Calculated properties

At the DFT-r2SCAN level, an O atom (bonded to 1 In and 2 Ga; 3.06 Å from the defect) at an O vacancy (charge 0; the missing O was bonded to 1 In and 2 Ga; nearest metals Ga at 1.5 Å, In at 1.9 Å, Ga at 2.7 Å, Zn at 3.2 Å and Zn at 3.3 Å) in low-density non-crystalline InGaZnO4 (mass density 4.75 g/cm³) (remark: such values missed their lab check; a learned potential made the glass) shows a ¹⁷O quadrupole coupling constant (C_Q) of 4.29 MHz and a quadrupole asymmetry parameter η of 0.16.